DFT results

Pb4C3Ge (P-4m2, tetragonal), pressurized to 6 GPa by rSCAN → mean density of states in a window of roughly ±0.2 eV centred on E_F 0.183 states/eV per atom
inverse perovskite InLa3N, +2.4% biaxial strain in (001), no Poisson relaxation by DFT-PBEsol → mean density of states in a window of roughly ±0.2 eV centred on E_F 0.525 states/eV per atom, strain energy per atom 15.24 meV per atom, mean in-plane normal stress in the tension-positive convention 3.764 GPa